GaAgS2 (space group No. 166), +0.75% shear strain between [11-20] and [1-100]; PBEsol+D3 (remark: doubtful); hole eff. mass (directional harmonic avg.) 0.574 m₀
Mg4CsSbAs2 (space group No. 123); DFT (r2SCAN); hole eff. mass (directional harmonic avg.) 1.263 m₀; polycrystalline shear modulus in the Voigt-Reuss-Hill approximation 16.99 GPa; E_VRH 42.19 GPa; stiffness matrix element C11 75.32 GPa; stiffness matrix element C12 11.47 GPa
SnCa2Te3 (space group No. 164); MVS; hole eff. mass (directional harmonic avg.) 0.386 m₀
ilmenite-type SnCaO3, -4.5% biaxial strain in the (0001) plane; DFT (PBEsol); hole eff. mass (directional harmonic avg.) 2.346 m₀; ⟨σ_∥⟩ (tension positive) -14.12 GPa
AlAgGeS4 (space group No. 1); mBJ (remark: doubtful); hole eff. mass (directional harmonic avg.) 2.135 m₀
ordered Cs2PdTe1.5Se0.5 (space group No. 12), Cm order with 0% unlike pairs; r2SCAN+rVV10; hole eff. mass (directional harmonic avg.) 1.940 m₀; total energy with respect to the Pm-ordered phase 2.157 meV per atom
SnZr4S10 (space group No. 12); r2SCAN+D3(BJ); hole eff. mass (directional harmonic avg.) 0.863 m₀
C4H12I4N2 (space group No. 2); rVV10; hole eff. mass (directional harmonic avg.) 1.359 m₀